DFT results

S3SeSn2 in Cm ((100)-plane biaxial strain: +0.75%) was studied in MACE-MPA-0+D3(BJ) (machine-learned potential), where its energy relative to the unstrained cell equals 1.299 meV/atom and its mean in-plane stress, positive in tension equals 1.183 GPa.
ZrTi2N3 in C2/m (+1.2% biaxial strain in the (010) plane) was studied in CHGNet 0.3.0 (machine-learned potential), where its energy relative to the unstrained cell equals 2.545 meV/atom and its mean in-plane stress, positive in tension equals 3.180 GPa.
Ge5SSeTe3 in Cm (+3% [010] uniaxial strain) was studied in r2SCAN, where its energy relative to the unstrained cell equals 4.666 meV/atom and its uniaxial stress, positive in tension equals 1.960 GPa.
Within GFN1-xTB (tight binding), AlGa3O6 in Cm (+1% [010] uniaxial strain) is found to have an energy relative to the unstrained cell of 0.584 meV/atom and a uniaxial stress, positive in tension of 1.695 GPa.
cubic barium titanate (biaxially strained by +2.4% in the (001) plane, cell otherwise fixed) was studied in rigid-ion Morse (force field), where its energy relative to the unstrained cell equals 15.19 meV/atom and its mean in-plane stress, positive in tension equals 7.407 GPa.
Mo2S4Se2W in Cm (-1.5% [010] uniaxial strain) was studied in PET-OMat-S+D3(BJ) (machine-learned potential), where its energy relative to the unstrained cell equals 2.490 meV/atom and its uniaxial stress, positive in tension equals -2.984 GPa.
Within SevenNet-0 (machine-learned potential), rock-salt SrTe in Fm-3m (-2.4% uniaxial strain along [001]) is found to have an energy relative to the unstrained cell of 4.102 meV/atom and a uniaxial stress, positive in tension of -1.513 GPa.
Within PET-OMAD-S (machine-learned potential), ZnGeAs2 (zinc germanium arsenide) in R3m (applied [1-100]–[0001] shear of +5.4%) is found to have an energy relative to the unstrained cell of 5.082 meV/atom and a shear stress of 1.301 GPa.
Within LDA, Ge2SiSn3 in Imm2 ((001)-plane biaxial strain: -2%) is found to have an energy relative to the unstrained cell of 7.069 meV/atom and a mean in-plane stress, positive in tension of -2.181 GPa.
Within PBE, BaF4Pd in I4/mcm (biaxially strained by -2.25% in the (110) plane, cell otherwise fixed) is found to have an energy relative to the unstrained cell of 8.860 meV/atom and a mean in-plane stress, positive in tension of -3.114 GPa.
AlInO3 in P6_3/mmc ((0001)-plane biaxial strain: -1%) was studied in MACE-MPA-0 (machine-learned potential), where its energy relative to the unstrained cell equals 2.260 meV/atom and its mean in-plane stress, positive in tension equals -3.286 GPa.
Within PET-OMat-S (machine-learned potential), cubic double perovskite barium iron molybdate (ε = +1.5% along [111], all other strain components zero) is found to have an energy relative to the unstrained cell of 1.901 meV/atom and a uniaxial stress, positive in tension of 2.886 GPa.